crystal	functional	remark	result
interstitial H in amorphous InGaZnO4 of low density (5.24 g/cm³)	HSE06 (relaxed in HSE06)	a learned potential made the glass; not checked against measurements; leaves out levels buried in the valence band; some of its traps are shallow in r2SCAN, and may ionise in a larger cell	standard deviation over sites of the filled Kohn-Sham defect level (charge -1, as a hydroxyl beside two trapped electrons) 0.39 eV
amorphous indium gallium oxide (In:Ga = 1:2 in atomic ratio) with interstitial hydrogen	DFT-HSE06	a learned potential made the glass; not checked against measurements; leaves out levels buried in the valence band; some of its traps are shallow in r2SCAN, and may ionise in a larger cell	standard deviation over sites of the filled Kohn-Sham defect level (charge -1, as a hydroxyl beside two trapped electrons) 0.40 eV
V_OH defect (one H inside an O vacancy) in a-In-Ga-Zn-O with In:Ga:Zn = 1:3:6	HSE06 (relaxed in HSE06)	a learned potential made the glass; not checked against measurements; leaves out levels buried in the valence band; some of its traps are shallow in r2SCAN, and may ionise in a larger cell	standard deviation over sites of the occupied Kohn-Sham defect level, charge -1 0.41 eV
V_O in a-In-Ga-Zn-O (In:Ga:Zn = 10:1:1)	DFT-r2SCAN	a learned potential made the glass; probably too shallow; leaves out levels buried in the valence band; some of its traps are shallow in r2SCAN, and may ionise in a larger cell	standard deviation over sites of the occupied Kohn-Sham defect level, charge 0 0.33 eV
V_OH defect (one H inside an O vacancy) in a-In-Ga-Zn-O with In:Ga:Zn = 2:1:2	DFT-r2SCAN	a learned potential made the glass; not checked against measurements; leaves out levels buried in the valence band; some of its traps are shallow in r2SCAN, and may ionise in a larger cell	standard deviation over sites of the occupied Kohn-Sham defect level, charge -1 0.25 eV
amorphous indium gallium oxide (In:Ga = 1:1 in atomic ratio) with interstitial hydrogen	HISS	a learned potential made the glass; not checked against measurements; leaves out levels buried in the valence band; some of its traps are shallow in r2SCAN, and may ionise in a larger cell	standard deviation over sites of the filled Kohn-Sham defect level (charge -1, as a hydroxyl beside two trapped electrons) 0.47 eV
V_O in a-In-Ga-Zn-O (In:Ga:Zn = 1:1:4)	HISS	a learned potential made the glass; leaves out levels buried in the valence band; some of its traps are shallow in r2SCAN, and may ionise in a larger cell	standard deviation over sites of the occupied Kohn-Sham defect level, charge 0 0.50 eV
O-vacancy defect in an a-In-Zn-O film composition of In:Zn = 1:5 (atomic)	HISS	a learned potential made the glass; leaves out levels buried in the valence band; some of its traps are shallow in r2SCAN, and may ionise in a larger cell	standard deviation over sites of the occupied Kohn-Sham defect level, charge 0 0.48 eV